Task: estimate the DFT-PBE result for Pb2SnS2Te in P3m1.
Answer: volume 28.8 Å³ per atom

Task: estimate the PBE+D3(BJ) result for a sheet of NbSSe in P63mc (1 layer).
Answer: cleavage energy 0.54 J/m²

Task: estimate the DFT-PBE result for a 2D form of Pt3Se2S4.
Answer: electron affinity 4.48 eV

Task: estimate the DFT-PBE result for Ga-site Ti (Ti_{Ga}) (site 3 of 6) in monoclinic Ga3AsSb2 in Pm (substitution level 1/12) (remark: doubtful: the moment doesn't fit the electron count, so bands are partly filled on this k-mesh).
Answer: net spin moment of the cell 0.786 μB and largest spin moment on one atom 0.615 μB

Task: estimate the r2SCAN+D3(BJ)-ATM result for monoclinic InAlSc4N6 in Pm (remark: doubtful).
Answer: mean electronic relative permittivity 8.044

In the lab, MgGeP2 (sphalerite, F-43m) shows a density of 2.92 g/cm³ (298 K, X-ray).
Q: What does DFT-r2SCAN give for chalcopyrite MgGeP2?
A: The density is 3.000 g/cm³, the mean distance to the nearest neighbour is 2.382 Å, the lattice constant a is 5.757 Å, the lattice constant c is 10.62 Å and the mean distance from Ge to its 4 nearest neighbours is 2.331 Å.

As measured, bulk ZnS (2H, P63mc) has a band gap of 3.91 eV (2 K, gap at Gamma).
Q: What does DFT (LDA) give for the (11-20) surface plane of wurtzite ZnS in P63mc (7.6 Å thick)?
A: The theoretical band gap is 2.60 eV.

Task: estimate the DFT-PBEsol result for Sn substituting for Sc (site 2 of 2) in Sc2InAlO6 in R3 (1 in 8).
Answer: net spin moment of the cell 0.926 μB and largest spin moment on one atom 0.130 μB

Task: estimate the DFT-PBE result for the (1 1 0) surface plane of bcc Li (14.6 Å thick).
Answer: mean distance to the nearest neighbour 2.921 Å, distance between the film's outermost nuclei 11.95 Å and shortest distance between two atoms 2.895 Å

Q: What does DFT-PBEsol give for orthorhombic NiIrTi2Si2 in Pmn21?
A: The density of states within about 0.4 eV of the Fermi level is 0.642 states/eV per atom.

Experimentally, the (001) surface of Ta (Im-3m) has a work function of 4.15 eV (single crystal, (001) face).
Q: What does DFT-PBEsol give for the (0 0 1) surface plane of cubic Ta in Im-3m (21.3 Å thick)?
A: The work function is 3.91 eV.

Task: estimate the HSE06@PBE result for monoclinic Al5GaSb3As3 in Pm.
Answer: theoretical band gap 1.19 eV

Q: What does DFT-PBE give for the (0 1 0) surface plane of orthorhombic CoFeB in Ima2 (5.0 Å thick) (remark: doubtful: it includes the strain energy of another functional's geometry)?
A: The surface energy is 3.38 J/m².

Task: estimate the DFT-PBE result for a neutral N vacancy in TiNbN2 in P-6m2 (36-atom cell, from the pure elements).
Answer: formation energy 2.62 eV

Task: estimate the DFT (LDA) result for PdAu2Cu3Sn6 in R3 (remark: doubtful: it includes the strain energy of another functional's geometry).
Answer: formation energy -0.19 eV per atom

In the lab, Al2S3 (α, P61) shows a band gap of 4.1 eV (300 K).
Task: estimate the DFT-HSE06 result for monoclinic Al2S3 in Cc.
Answer: theoretical widest gap near the Fermi level 3.905 eV and theoretical gap between filled and empty levels 3.905 eV